Calculated properties

monoclinic HfO2 in P21/c, Si on Hf's site next to W on Hf's site, charge -1, spin 1/2, about C1 symmetry, nucleus: Si with 3 O at 1.67 to 1.70 Å, part of the defect, 4.2 Å from the atom with the most spin by PBEsol on HSE06 geometries (remark: may be spin-contaminated; the isotropic part lacks core polarization) -> isotropic ²⁹Si hyperfine coupling a 1544 MHz, axial ²⁹Si hyperfine coupling b (A∥ = a + 2b) 50.2 MHz
(001) surface of hydroxylated monoclinic ZrO2, 7.5 bridging OH groups per nm², following adsorption of 1.9 HF per nm², in-plane supercell area: 1.07 nm2 by r2SCAN+rVV10 -> number of broken back bonds in the cell 0
rutile TiO2 with 2 Al for Ti and 1 Mo for Ti in 16 formula units, lowest arrangement found, stress-free, space group Cm, the ideal rutile cell's axes a ≤ b, single domain at 0 K and fixed strain by r2SCAN+rVV10 with PBEsol's Born charges and ε∞ (remark: this method missed its lab check; functionals disagree on whether it's polar; the cell is polar, so this may be a frozen ferroelectric's response; undoped rutile TiO2 comes out much too soft) -> permittivity between fields of ±1 MV/cm (along c) 171, polarization induced by 1 MV/cm (along c, in the stiffer sense) 13.80 μC/cm², energy density stored at 1 MV/cm (along c, in the stiffer sense) 6.41 J/cm³, polarization induced by 1 MV/cm (along c, in the softer sense) 16.29 μC/cm², energy density stored at 1 MV/cm (along c, in the softer sense) 7.93 J/cm³
the gas-phase ion-pair formation e⁻ + TeMe(NiPr2) → TeMe⁻ + NiPr2⁺ (rearranged) + e⁻ by ωB97M-V//ωB97X-D3(BJ) (remark: not checked against measurements) -> thermochemical threshold energy at 0 K 4.64 eV
alpha-Al2O3 in R-3c, Ga on Al's site next to La on Al's site, charge +1, spin 1/2, about C1 symmetry, nucleus: Al with 6 O at 1.85 to 1.98 Å, 1.87 Å from the atom with the most spin by DD-PBE0 on HSE06 geometries -> quadrupole coupling eQVzz/h of ²⁷Al -2.01 MHz, net spin on the atom (in its Voronoi cell) -0.006 electrons
amorphous In-Ga oxide (In:Ga = 1:1), O atom (of a hydroxyl; neighbours Ga at 1.94 Å (which has 5 O), In at 2.32 Å (6 O), In at 2.59 Å (5 O); H at 0.970 Å; 0.97 Å from the defect) at interstitial H (charge -1; as a hydroxyl; nearest metals Ga at 2.3 Å, Ga at 2.6 Å, In at 2.6 Å, In at 2.9 Å and Ga at 3.1 Å) by r2SCAN (remark: not checked against measurements; a learned potential made the glass; metals trap two of the electrons, and in HSE06 such forms are almost never as stable as charge +1; includes a lasting rearrangement of the glass; without the cell's charged background, about 0.2 eV higher per unit of positive charge; with the core hole its sign may differ) -> initial-state O 1s binding-energy shift (relative to its element's mean in the defect-free film) 1.14 eV, initial-state O 1s binding-energy shift (relative to the same atom without the defect) 1.50 eV
a-InGaZnO4 (cooling rate 3 K/ps), O atom (bonded to 1 In, 1 Ga and 1 Zn; 2.82 Å from the defect) at an O vacancy holding one H (charge -1; as H on metal; the missing O was bonded to 1 In, 1 Ga and 1 Zn; nearest metals Zn at 1.7 Å, In at 2.0 Å, Ga at 2.6 Å, Ga at 3.4 Å and Ga at 3.6 Å) by HSE06 on r2SCAN geometries (remark: such values missed their lab check; a learned potential made the glass; metals trap two of the electrons, and in HSE06 such forms are almost never as stable as charge +1) -> quadrupole coupling C_Q of ¹⁷O 4.06 MHz
CoSi2(111) with Si–Co–Si trilayer termination and 3.6 N atoms nm⁻² adsorbed on the initially clean surface, in-plane supercell area: 1.10 nm2 by r2SCAN+rVV10 (remark: a rebuilt layer, which a real surface needn't reach; from a provisional projection; this coverage is unstable against its neighbours, or a lower structure was missed) -> mean ICOHP of the intact back bonds to Co before the modification (surface Si bonded to 1 N of the added atoms) -1.95 eV, mean ICOHP of the intact back bonds to Co after the modification (surface Si bonded to 1 N of the added atoms) -1.65 eV
gas-phase insertion TiCpCl3 + SiF2 → Ti(SiClF2)CpCl2 by ωB97X-D3(BJ) -> Hirshfeld charge on the Ti in the product 0.28 e, Hirshfeld charge on the Si in the product 0.33 e
diffusion of the interstitial N along the Σ11 (113)[1-10] symmetric tilt grain boundary in L12 Al3Sc by r2SCAN (remark: not checked against measurements) -> segregation energy from the same defect in bulk Al3Sc (negative if bound) -0.69 eV
V_O with extra F near the SiO2-on-4H-SiC(11-20) interface, z = 0.6 Å into amorphous SiO2, with z = 0 at interface 1 by HSE06 (remark: one site in one model; not checked against measurements) -> binding energy (positive if bound) relative to a free F atom (charge +1 before and after) 6.05 eV, binding energy (positive if bound) relative to a free F atom (charge 0 before and after) 3.28 eV, binding energy (positive if bound) relative to a free F atom (Fermi level at the VBM of 4H-SiC) 6.05 eV, binding energy (positive if bound) relative to a free F atom (Fermi level at mid-gap of 4H-SiC) 4.61 eV, binding energy (positive if bound) relative to a free F atom (Fermi level at the CBM of 4H-SiC) 4.52 eV
gas-phase protolysis Ru(C2H5)Cp(CO)2 + HBr → RuCpBr(CO)2 + C2H6 by r2SCAN-D4//ωB97X-D3(BJ) (remark: the same calculation in ωB97M-V missed its lab check on transition metals' reaction enthalpies) -> reaction enthalpy at 298 K -113.9 kJ/mol
one F atom on defective freestanding ML 1H-MoS2 (single S vacancy in the top plane), deposited from below, where it comes to rest by r2SCAN+rVV10 -> size of the largest atomic moment that opposes the main one (in its PAW sphere) 0.16 μB, size of the largest atomic moment (in its PAW sphere) 0.53 μB
amorphous ternary oxide containing gallium and zinc in a mole ratio of 1 to 1, Zn atom (bonded to 4 O at 1.91 to 2.14 Å), undefected host, quenched structure no. 8 by r2SCAN (remark: such values missed their lab check; a learned potential made the glass) -> quadrupole coupling C_Q of ⁶⁷Zn 28.6 MHz, field-gradient asymmetry η 0.57
diffusion of the interstitial N along the coincidence interface of Al-terminated θ-CuAl2(001) with O-terminated α-quartz SiO2(0001), 3:5 heterointerface supercell, azimuthal angle 15°, misfit strain of 3.5% and -0.4% accommodated in SiO2 by PBEsol (remark: the same calculation in r2SCAN missed its lab check; an idealized interface; some host atoms leave their sites in the lowest form) -> migration barrier (along [010]) 2.12 eV, migration barrier (along [-100]) 2.12 eV, migration barrier in the easiest direction minus the bulk's 0.57 eV, migration barrier in the easiest direction minus the bulk's, plus the segregation energy -0.47 eV
bare Nb(110), ordered monolayer of the amine C4H11N (R-NH2 → RNH2*, R = butyl), 3.72 molecules per nm², 2 per cell by rev-vdW-DF2 (remark: this kind of calculation missed its lab check; such tilts were far too large) -> mean tilt of the tails from the surface normal 58 degrees